Calculated properties

At the HSE06 level, the Si_Al–V_O complex in alpha-Al2O3 (charge 0, spin 1/2, about C1 symmetry, nucleus: Al with 5 O at 1.87 to 2.05 Å, 3.11 Å from the atom with the most spin) (remark: this charge is never the stable one; the isotropic part lacks core polarization) shows an aluminum-27 A-tensor principal value closest to zero of 470 MHz, an intermediate-magnitude principal value of the ²⁷Al hyperfine tensor of 471 MHz and a principal ²⁷Al hyperfine coupling of largest magnitude of 528 MHz.
According to HSE06, the C_N–H_i complex in wurtzite AlN (charge +1, spin 1/2, about Cs symmetry, nucleus: Al with 3 N at 1.84 to 1.85 Å and 1 C at 2.22 Å, 2.22 Å from the atom with the most spin) (remark: the isotropic part lacks core polarization) has an aluminum-27 A-tensor principal value closest to zero of -10.4 MHz, an intermediate-magnitude principal value of the ²⁷Al hyperfine tensor of -42.9 MHz and a principal ²⁷Al hyperfine coupling of largest magnitude of -42.9 MHz.
At the HSE06 level, the Al_Si–Cr_i complex in diamond cubic Si (Fd-3m) (charge 0, spin 5/2, about C3v symmetry, nucleus: Al with 4 Si at 2.36 to 2.49 Å and 1 Cr at 2.51 Å, part of the defect, 2.51 Å from the atom with the most spin) (remark: the isotropic part lacks core polarization) shows an aluminum-27 A-tensor principal value closest to zero of -7.42 MHz, an intermediate-magnitude principal value of the ²⁷Al hyperfine tensor of -7.92 MHz and a principal ²⁷Al hyperfine coupling of largest magnitude of -7.92 MHz.
According to HSE06, the Al_Si–F_O complex in alpha-quartz SiO2 (P3221) (charge +1, spin 1/2, about C1 symmetry, nucleus: Al with 3 O at 1.65 to 1.72 Å and 1 F at 1.81 Å, part of the defect, 1.72 Å from the atom with the most spin) (remark: HSE06, which gave the structure, may spread the hole too far; the isotropic part lacks core polarization) has an aluminum-27 A-tensor principal value closest to zero of -36.0 MHz, an intermediate-magnitude principal value of the ²⁷Al hyperfine tensor of -38.4 MHz and a principal ²⁷Al hyperfine coupling of largest magnitude of -39.3 MHz.
According to HSE06, the Al_Si–V_C complex in 4H-SiC (4H polytype, charge 0, spin 1/2, on the hexagonal site of C and the quasi-cubic site of Si, about Cs symmetry, nucleus: Al with 3 C at 1.96 to 1.97 Å, part of the defect, 3.11 Å from the atom with the most spin) (remark: the isotropic part lacks core polarization) has an aluminum-27 A-tensor principal value closest to zero of -12.4 MHz, an intermediate-magnitude principal value of the ²⁷Al hyperfine tensor of -14.4 MHz and a principal ²⁷Al hyperfine coupling of largest magnitude of -17.2 MHz.
According to HSE06, Al on Zn's site next to a vacancy of Zn in InGaZnO4 (P2/m) (Ga and Zn ordered in rows, charge 0, spin 1/2, about C1 symmetry, nucleus: Al with 5 O at 1.81 to 1.98 Å, part of the defect, 4.08 Å from the atom with the most spin) (remark: this charge is never the stable one; the isotropic part lacks core polarization) has an aluminum-27 A-tensor principal value closest to zero of 0.35 MHz, an intermediate-magnitude principal value of the ²⁷Al hyperfine tensor of -0.37 MHz and a principal ²⁷Al hyperfine coupling of largest magnitude of -0.44 MHz.
At the HSE06 level, the Al_Hf–H_i complex in m-HfO2 (charge +1, spin 1/2, about C1 symmetry, nucleus: Al with 6 O at 1.87 to 2.18 Å, part of the defect, 2.93 Å from the atom with the most spin) (remark: a lower, rearranged state exists; the isotropic part lacks core polarization) shows an aluminum-27 A-tensor principal value closest to zero of -0.79 MHz, an intermediate-magnitude principal value of the ²⁷Al hyperfine tensor of -2.22 MHz and a principal ²⁷Al hyperfine coupling of largest magnitude of -2.50 MHz.